Simulation summary

Compound	Symmetry	Case	Method	Remark	Result
amorphous InGaZnO4	-	Zn atom (bonded to 4 O; 3.18 Å from the defect) at interstitial H (charge +1; as a hydroxyl; nearest metals In at 2.5 Å, Ga at 2.5 Å, Zn at 2.5 Å, In at 2.5 Å and In at 3.0 Å)	HSE06 on r2SCAN geometries	such values missed their lab check; a learned potential made the glass	quadrupole coupling C_Q of ⁶⁷Zn 20.4 MHz
baddeleyite-type hafnium oxide	-	point defect Hf_i, charge -1, spin 1/2, about C1 symmetry, nucleus: O with 4 Hf at 2.14 to 2.28 Å, 3.55 Å from the atom with the most spin	r2SCAN on HSE06 geometries	-	quadrupole coupling eQVzz/h of ¹⁷O 0.39 MHz; net spin on the atom (in its Voronoi cell) 0.042 electrons
α-quartz SiO2	P3221	Ge on Si's site next to interstitial F, charge 0, spin 1/2, about C1 symmetry, nucleus: O with 1 Si at 1.67 Å and 1 Ge at 1.97 Å, with the most spin	r2SCAN on HSE06 geometries	HSE06, which gave the structure, may spread the hole too far; in a test radical the isotropic part was over 25% off the all-electron value	isotropic ¹⁷O hyperfine coupling a -91.2 MHz; axial ¹⁷O hyperfine coupling b (A∥ = a + 2b) -112 MHz
(2×2)-O_hcp/Ru(0001) at θ_O = 0.25	-	O atom (bonded to Mo) of intact adsorbed MoO2Cl2, surface coverage 0.99 nm⁻²	r2SCAN on r2SCAN+rVV10 geometries	at best metastable, as a reacted form is lower	Bader charge of O (ground state) -0.75 e; Bader charge of O (with the core hole, counting its charge) -0.59 e; adsorbate's gain of Bader electrons with the core hole (which overstates the charge transfer) 0.97
the reaction cyclo[CCCCHCH(O)CH]* → cyclo[CCCCCH(O)CH]* + H* on Mo(110)	-	-	optB88-vdW//rev-vdW-DF2	the same calculation in rev-vdW-DF2 missed its lab check	activation barrier from the adsorbed reactant 0.87 eV
one added water molecule (whole or as two hydroxyls) in amorphous Ga-Zn oxide (Ga:Zn = 1:5)	-	at a site beside a void where it rests at charge 0 as two hydroxyls, with O bonded to Ga at 1.90 Å, Zn at 2.01 Å, Zn at 2.10 Å, and O bonded to Zn at 1.95 Å, Zn at 2.06 Å, Fermi level at the conduction band minimum, against water vapour	HISS	a learned potential made the glass; not checked against measurements, and a related check on crystals missed; without dispersion; one site in one model	formation energy (charge 0) -1.38 eV
IrO2 (iridium oxide)	P42/mnm, tetragonal	point defect H_i, most stable position, H coordination: 1 O	DFT-r2SCAN	-	vibrational energy ħω of H in the fixed host (lowest of three modes) 122 meV; vibrational energy ħω of H in the fixed host (middle of three modes) 141 meV; vibrational energy ħω of H in the fixed host (highest of three modes) 390 meV
bare Si(100) p(2×2) surface with tilted dimers	-	Si atom (bonded to 2 H, and to 2 Si of the surface) of intact adsorbed SiH2, surface coverage 0.85 nm⁻²	HSE06 ΔSCF on r2SCAN+rVV10 geometries	not checked against measurements	core-level Si 2p3/2 binding-energy shift (relative to Si bonded to 2 H in gaseous SiH2) -3.51 eV
Al(CH2CHCH2)(C2H5)2 on Al/Co-terminated CoAl(110)	-	-	detailed balance with unit sticking on RPBE//rev-vdW-DF2	the same calculation in rev-vdW-DF2 missed its lab check on binding energies; a bond is so stretched that an adsorbate may be little more than its pieces	log10 of the desorption rate constant in s⁻¹ (200 °C) 5.8; log10 of the desorption rate constant in s⁻¹ (300 °C) 8.0; log10 of the desorption rate constant in s⁻¹ (400 °C) 9.5